Calculated properties

At the GGA-PBEsol level, Hf₃TiIn in No. 44 (uniaxial [100] strain of +3%, laterally clamped) (remark: without LO-TO splitting) shows a top zone-centre optical mode of 208 cm⁻¹.
According to BLYP, CuBC₄N₄ in No. 215 (remark: without LO-TO splitting) has a top zone-centre optical mode of 2272 cm⁻¹.